Calculated properties

When elemental silicon (Si) (Fd$\bar{3}$m) (uniaxial tension along [111] superimposed on a constant hydrostatic pressure of 8 GPa, other stress components relaxed, stress and strain relative to the hydrostatic state) is calculated with r2SCAN, the distance between the Si-Si neighbours that the load stretches most (at 27.5% tensile strain) is 2.858 Å.